1. solution-phase reaction CH3C(O)OOH + GeF2(OH)(SiH3) → CH3COOH + GeF2(OH)(OSiH3) (solvent: water), 1 M undissociated species in pure water, implicit solvent only: ωB97M-V/C-PCM//B3LYP-D4 (remark: checked against only a few measurements) Gibbs energy of reaction at 25 °C -418.5 kJ/mol
2. the aqueous reaction Si(NH2)3(NHSi(OH)3) + H3PO4 → Si(NH2)4 + Si(OH)3(OP(O)(OH)2), undissociated molecules at 1 mol/L in pure water, no explicit solvent: ωB97M-V/SMD//B3LYP-D4 (remark: checked against only a few measurements) Gibbs energy of reaction at 25 °C -25.2 kJ/mol, electronic energy of reaction -20.4 kJ/mol
3. aqueous reaction Si(CH3)2(OSiH3)(CH=CH2) + HF → SiF(CH3)2(CH=CH2) + SiH3(OH), 1 M undissociated species in pure water, implicit solvent only: r²SCAN-D4/SMD//B3LYP-D4 (remark: checked against only a few measurements; the continuum hydrates HF too weakly) Gibbs energy of reaction at 25 °C -36.8 kJ/mol
4. aqueous reaction C6H16Si4 (SMILES C1[SiH]2C[SiH]3C[SiH]1C[SiH](C2)C3) + H2O → C6H18OSi4 (SMILES C[SiH]1C[SiH]2C[SiH](O)C[SiH](C1)C2), 1 M undissociated species in pure water, implicit solvent only: ωB97M-V/C-PCM//B3LYP-D4 (remark: checked against only a few measurements) Gibbs energy of reaction at 25 °C -57.6 kJ/mol